Computed values

compound	space group	theory	remark	barrier to splitting gaseous O2 in RPBE [eV]
(001) PbPt5Si surface	P4/mmm, tetragonal	RPBE	on the Pt side of (001), nearest to Pt	0.03
(0001) Ir3Tc surface	P6_3/mmc, hexagonal	RPBE	on (0001), nearest to Tc	0.01
(310) AlAu2Pd6 surface	C2/m, monoclinic	RPBE	on (310), nearest to Al and Pd	0.05
(110) CuHf surface	P4/nmm, tetragonal	the study of a molecule's splitting in DFT (RPBE, on a path from the gas that only a learned potential relaxed)	on (110)	0.00